{"formula": "Cl atom elimination from TiOCl upon gas-phase electron capture to leave the TiO⁻ anion", "xc": "B2GP-PLYP-D3(BJ)//ωB97X-D3(BJ)", "remark": "not checked against measurements", "reaction threshold energy from thermochemistry at 0 K [eV]": 3.48}
{"formula": "the gas-phase dissociative electron attachment e⁻ + RuF2Cl2 → RuF2Cl⁻ + Cl", "xc": "ωB97M-V//ωB97X-D3(BJ)", "remark": "not checked against measurements; a ground state's spin is unsure", "reaction threshold energy from thermochemistry at 0 K [eV]": -1.12}
{"formula": "gas-phase dissociative electron attachment e⁻ + MoCp(CO) → Mo(CO)⁻ + Cp", "xc": "r2SCAN-D4//ωB97X-D3(BJ)", "remark": "not checked against measurements; a ground state's spin is unsure", "reaction threshold energy from thermochemistry at 0 K [eV]": 3.08}
{"formula": "electron-impact dissociative attachment of SF4Br gas forming SF3Br and F⁻", "xc": "PBE0-D3(BJ)//ωB97X-D3(BJ)", "remark": "not checked against measurements; a species has a lower, rearranged form; the neutral has a lower form", "reaction threshold energy from thermochemistry at 0 K [eV]": -1.64}
{"formula": "the gas-phase dissociative ionization e⁻ + SrCp2 → SrCp + Cp⁺ + 2 e⁻", "xc": "B2GP-PLYP-D3(BJ)//ωB97X-D3(BJ)", "remark": "not checked against measurements", "reaction threshold energy from thermochemistry at 0 K [eV]": 12.11}
{"formula": "gas-phase dissociative ionization e⁻ + HfCl(NMe2) → Hf(NMe2)⁺ + Cl + 2 e⁻", "xc": "PBE0-D3(BJ)//ωB97X-D3(BJ)", "remark": "not checked against measurements; the spin-orbit correction may lower a closed shell slightly too much", "reaction threshold energy from thermochemistry at 0 K [eV]": 11.07}
{"formula": "process e⁻ + Ru(CO)3(PH3) → Ru(CO)3⁻ + PH3 (DEA, gas phase)", "xc": "B2GP-PLYP-D3(BJ)//ωB97X-D3(BJ)", "remark": "not checked against measurements", "reaction threshold energy from thermochemistry at 0 K [eV]": -0.22}
{"formula": "gas-phase dissociative electron attachment e⁻ + RuMeCl3 → RuMeCl2⁻ + Cl", "xc": "B2GP-PLYP-D3(BJ)//ωB97X-D3(BJ)", "remark": "not checked against measurements; a ground state's spin is unsure", "reaction threshold energy from thermochemistry at 0 K [eV]": 0.20}
{"formula": "gas-phase dissociative electron attachment e⁻ + InCl2(OPh) → InCl2 + OPh⁻", "xc": "ωB97M-V//ωB97X-D3(BJ)", "remark": "not checked against measurements", "reaction threshold energy from thermochemistry at 0 K [eV]": 0.02}
{"formula": "CF3CFCl⁺ formation from gas-phase C2F5Cl (e⁻ + C2F5Cl → CF3CFCl⁺ + F + 2e⁻)", "case": "parent molecule: chloropentafluoroethane", "xc": "ωB97M-V//ωB97X-D3(BJ)", "reaction threshold energy from thermochemistry at 0 K [eV]": 13.85}
{"formula": "gas-phase dissociative ionization e⁻ + Ni(vtms)(CO)2 → Ni(vtms)(CO) + CO⁺ + 2 e⁻", "case": "vtms: vinyltrimethylsilane", "xc": "r2SCAN-D4//ωB97X-D3(BJ)", "remark": "not checked against measurements", "reaction threshold energy from thermochemistry at 0 K [eV]": 15.65}
{"formula": "gas-phase EI fragmentation pathway Ru(C2H4)(CO)2 + e⁻ → [Ru(C2H4)(CO)]⁺ + CO + 2e⁻", "xc": "CCSD(T)//ωB97X-D3(BJ)", "remark": "not checked against measurements", "reaction threshold energy from thermochemistry at 0 K [eV]": 8.92}
{"formula": "gas-phase dissociative electron attachment e⁻ + HfCl3(OPh) → HfCl2(OPh)⁻ + Cl", "xc": "ωB97M-V//ωB97X-D3(BJ)", "remark": "not checked against measurements", "reaction threshold energy from thermochemistry at 0 K [eV]": 4.09}
{"formula": "process e⁻ + V(NH2)2 → V(NH2)⁻ + NH2 (DEA, gas phase)", "xc": "PBE0-D3(BJ)//ωB97X-D3(BJ)", "remark": "not checked against measurements", "reaction threshold energy from thermochemistry at 0 K [eV]": 3.15}
{"formula": "the gas-phase dissociative ionization e⁻ + SeH(NH2) → Se(NH2)⁺ + H + 2 e⁻", "xc": "ωB97M-V//ωB97X-D3(BJ)", "remark": "not checked against measurements; spin-contaminated", "reaction threshold energy from thermochemistry at 0 K [eV]": 11.31}
{"formula": "the gas-phase dissociative electron attachment e⁻ + MnCl(CO)3 → MnCl(CO)2⁻ + CO", "xc": "ωB97M-V//ωB97X-D3(BJ)", "remark": "not checked against measurements; the double hybrid and the other functionals disagree; a ground state's spin is unsure; spin-contaminated", "reaction threshold energy from thermochemistry at 0 K [eV]": -0.99}
{"formula": "the gas-phase dissociative electron attachment e⁻ + TiF2(NH2) → TiF2⁻ + NH2", "xc": "r2SCAN-D4//ωB97X-D3(BJ)", "remark": "not checked against measurements", "reaction threshold energy from thermochemistry at 0 K [eV]": 3.27}
{"formula": "the gas-phase dissociative ionization e⁻ + Cr(acac) → Cr⁺ + acac + 2 e⁻", "case": "acac: acetylacetonato", "xc": "ωB97M-V//ωB97X-D3(BJ)", "remark": "not checked against measurements", "reaction threshold energy from thermochemistry at 0 K [eV]": 10.25}
{"formula": "gas-phase ion-pair formation e⁻ + SnCl2(NMe2)2 → SnCl(NMe2)2⁺ + Cl⁻ + e⁻", "xc": "r2SCAN-D4//ωB97X-D3(BJ)", "remark": "not checked against measurements; a ground state's spin is unsure", "reaction threshold energy from thermochemistry at 0 K [eV]": 7.05}
{"formula": "H atom elimination from TaH2Cl3 upon gas-phase electron capture to leave the TaHCl3⁻ anion", "xc": "B2GP-PLYP-D3(BJ)//ωB97X-D3(BJ)", "remark": "not checked against measurements", "reaction threshold energy from thermochemistry at 0 K [eV]": 0.97}
{"formula": "Br atom elimination from AsClBr upon gas-phase electron capture to leave the AsCl⁻ anion", "xc": "PBE0-D3(BJ)//ωB97X-D3(BJ)", "remark": "not checked against measurements", "reaction threshold energy from thermochemistry at 0 K [eV]": 1.45}
{"formula": "the gas-phase dissociative electron attachment e⁻ + Ru(CO)4(PMe3) → Ru(CO)3(PMe3)⁻ + CO", "xc": "r2SCAN-D4//ωB97X-D3(BJ)", "remark": "not checked against measurements", "reaction threshold energy from thermochemistry at 0 K [eV]": 0.26}
{"formula": "AsOCl⁺ formation from gas-phase AsO2Cl (e⁻ + AsO2Cl → AsOCl⁺ + O + 2e⁻)", "xc": "ωB97M-V//ωB97X-D3(BJ)", "remark": "not checked against measurements; unsure, as CCSD(T) disagrees", "reaction threshold energy from thermochemistry at 0 K [eV]": 13.32}
{"formula": "gas-phase dissociative ionization e⁻ + ZrCl3(NEt2) → ZrCl2(NEt2) + Cl⁺ + 2 e⁻", "xc": "ωB97M-V//ωB97X-D3(BJ)", "remark": "not checked against measurements", "reaction threshold energy from thermochemistry at 0 K [eV]": 18.01}